Within r2SCAN+rVV10, without spin-orbit coupling, averaged at 300 K, over all directions, BaPbS₂ (P2₁/c) is found to have a mean hole effective mass m_h* of 0.50 m_0. Sn₆SiO₈ (P6₃mc) was studied in r2SCAN, averaged at 300 K, over all directions, where its mean hole effective mass m_h* equals 3.91 m_0. Within r2SCAN+rVV10, averaged at 300 K, Dy₃CdO₂(BH₄)₂Br₄F (P3) is found to have a mean hole effective mass m_h* of 2.68 m_0. Within r2SCAN+rVV10, averaged at 300 K, Li₂CdCl₄ (Fd-3m) is found to have a mean hole effective mass m_h* of 2.02 m_0. aluminum arsenate (AlAsO₄) (P2₁/c) was studied in r2SCAN+rVV10, averaged at 300 K, where its mean hole effective mass m_h* equals 1.42 m_0. Within r2SCAN+rVV10, averaged at 300 K, LaAlTeO6 (P-31c) is found to have a mean hole effective mass m_h* of 3.98 m_0. Within r2SCAN, averaged at 300 K, over all directions, CaSnF₆ (P2₁/c) is found to have a mean hole effective mass m_h* of 34.39 m_0. Within r2SCAN, averaged at 300 K, over all directions, CaCu2O2 (I41/amd) is found to have a mean hole effective mass m_h* of 1.69 m_0. LiMg2(OH)2F3 (P3m1) was studied in r2SCAN+rVV10, averaged at 300 K, where its mean hole effective mass m_h* equals 4.32 m_0. Gd3NbO7 (Cmcm) was studied in r2SCAN+rVV10, without spin-orbit coupling, averaged at 300 K, over all directions, where its mean hole effective mass m_h* equals 2.10 m_0. Within r2SCAN, averaged at 300 K, over all directions, BeAl₂SiN₄ (Pmn2₁) is found to have a mean hole effective mass m_h* of 1.19 m_0. Within a calculation of effective masses (r2SCAN on HSE06's structure, without spin-orbit coupling), sodalite-type tetracalcium trialuminate (remark: or more) is found to have a mean hole effective mass m_h* of 50.00 m_0, a smallest principal effective mass of holes of 50.00 m_0 and a m_h* along the heaviest direction of 50 m_0. Within r2SCAN+rVV10, averaged at 300 K, mercuric chloride (HgCl₂) (P4₂/mnm) is found to have a mean hole effective mass m_h* of 0.96 m_0. Cs₂GeSe₃ (C2/m) was studied in r2SCAN+rVV10, without spin-orbit coupling, averaged at 300 K, over all directions, where its mean hole effective mass m_h* equals 2.11 m_0. Within r2SCAN+rVV10, averaged at 300 K, InAsO4 (P2/c) is found to have a mean hole effective mass m_h* of 5.03 m_0. Within r2SCAN+rVV10, averaged at 300 K, Li₂HgCl₄ (Fd-3m) is found to have a mean hole effective mass m_h* of 1.77 m_0. La₆XeO₁₂ (R-3) was studied in r2SCAN+rVV10, without spin-orbit coupling, averaged at 300 K, over all directions, where its mean hole effective mass m_h* equals 1.63 m_0. ordered Ge₀.₆₈₇₅Si₀.₃₁₂₅O₂ (P-4) was studied in r2SCAN, averaged at 300 K, over all directions, where its mean hole effective mass m_h* equals 15.94 m_0. gallium(II) sulfide (GaS) (P4₂/m) was studied in r2SCAN+rVV10, without spin-orbit coupling, averaged at 300 K, over all directions, where its mean hole effective mass m_h* equals 13.61 m_0. LaBiGa₂O₆ (Cmc2₁) was studied in r2SCAN, averaged at 300 K, over all directions, where its mean hole effective mass m_h* equals 3.73 m_0. InBrCl₂ (C2/c) was studied in r2SCAN+rVV10, averaged at 300 K, where its mean hole effective mass m_h* equals 4.71 m_0. ordered ZnBe₄Se₃.₅S₁.₅ (P1) was studied in r2SCAN+rVV10, without spin-orbit coupling, averaged at 300 K, over all directions, where its mean hole effective mass m_h* equals 1.02 m_0. Cs₂Rb₃Na₂Ag₈V₅O₂₀ (C2) was studied in r2SCAN+rVV10, without spin-orbit coupling, averaged at 300 K, over all directions, where its mean hole effective mass m_h* equals 1.96 m_0. mercuric fluoride (HgF₂) (P4₂/mnm) was studied in r2SCAN+rVV10, averaged at 300 K, where its mean hole effective mass m_h* equals 1.99 m_0.